- MgO (space group Fm-3m), Ni on Mg's site, charge +2: HSE06 distance from Ni to O (the 6 nearest O) 1.92 Å, stretching force constant between Ni and O (the 6 nearest O) 5.8 eV/Å²